Calculations on cubic GaAs (gallium arsenide) (F-43m, cubic) (relaxed [100] tensile loading at a fixed hydrostatic pressure of −2 GPa, stress and strain measured from equilibrium at that pressure) with r2SCAN meta-GGA yield a distance between the Ga-As neighbours that the load stretches most (at 0% tensile strain) of 2.480 Å, a distance between the Ga-As neighbours that the load stretches most (at 1% tensile strain) of 2.483 Å, a distance between the Ga-As neighbours that the load stretches most (at 2.5% tensile strain) of 2.490 Å, a distance between the Ga-As neighbours that the load stretches most (at 5% tensile strain) of 2.502 Å, a distance between the Ga-As neighbours that the load stretches most (at 7.5% tensile strain) of 2.516 Å and a distance between the Ga-As neighbours that the load stretches most (at 10% tensile strain) of 2.531 Å.